Calculated properties

InBNP (P3m1) was studied in DFT (PBE), where its formation energy equals -0.14 eV per atom. Within DFT (r2SCAN), IrTiSi₂ (P2₁/m) (+2% biaxial strain in the (001) plane, other dimensions held) is found to have a density of states within about 0.2 eV of the Fermi level of 0.483 states/eV per atom, an energy relative to the unstrained cell of 14.12 meV/atom and a mean in-plane stress, positive in tension of 7.824 GPa. Cd₂CaAs₂ (P-3m1) (on the lattice of CaCd2P2) was studied in PET-MAD-S 1.6 (machine-learned potential), where its shear modulus (Hill average) equals 34.09 GPa, its Young's modulus (Hill average) equals 88.00 GPa, its elastic constant C11 equals 125.5 GPa, its elastic constant C12 equals 54.12 GPa, its elastic constant C13 equals 42.98 GPa and its elastic constant C33 equals 104.8 GPa. Within PBE+U, WCoO₃F (P2₁/c) is found to have a net magnetic moment of 0.00 μB per atom. Within DFT (r2SCAN), Zn₅V₄ (I4/mmm) (+1.6% biaxial strain in the (001) plane) is found to have a density of states within about 0.2 eV of the Fermi level of 0.606 states/eV per atom. Within DFT (PBEsol), TiZr₂HfSe₈ (P-4m2) (remark: doubtful: it includes the strain energy of another functional's geometry) is found to have a formation energy of -0.98 eV per atom. sphalerite (ZnS) (+1% uniaxial strain along [110]) was studied in PBE+D3(BJ), where its energy relative to the unstrained cell equals 0.526 meV/atom and its uniaxial stress, positive in tension equals 0.904 GPa. AlGa₃B₂N₆ (Amm2) (at 2 GPa) was studied in rev-vdW-DF2, where its lattice constant a equals 6.276 Å, its lattice constant b equals 2.889 Å, its lattice constant c equals 15.75 Å, its density equals 3.975 g/cm³, its mean distance to the nearest neighbour equals 1.634 Å and its shortest distance from Al to its first shell of neighbours equals 1.767 Å. Within revPBE, NbVLi₂O₆ (R3) (on the lattice of Li2TaNbO6) is found to have a calculated smallest direct gap of 2.729 eV. Al₂ScInO₆ (P2₁/c) (+1% biaxial strain in the (001) plane) was studied in DFT (PBE), where its energy relative to the unstrained cell equals 1.643 meV/atom and its mean in-plane stress, positive in tension equals 2.320 GPa. Within DFT (PBEsol), NiFe₂ (Cmme) is found to have a formation energy of 0.02 eV per atom. Measurements on YH3 (hexagonal, P-3c1) find an optical gap of 2.63 eV. Within hybrid DFT (HSE06), YH₃ (Pm-3m) is found to have a calculated band gap of 3.72 eV. Ba2NbZrO6 (P4/mmm) (-4.5% biaxial strain in the (100) plane) was studied in DFT (PBEsol), where its calculated band gap equals 0.00 eV. Within SevenNet-0 (machine-learned potential), Sc3InN4 (Pm-3m) is found to have a volume of 11.9 Å³ per atom. SrSiSb (R3) (at 1 GPa) was studied in PET-MAD-S 1.6 (machine-learned potential), where its volume equals 29.3 Å³ per atom. Zr₂SrBaO₆ (Pmm2) was studied in DFT (PBEsol), where its elastic Debye temperature equals 518.8 K.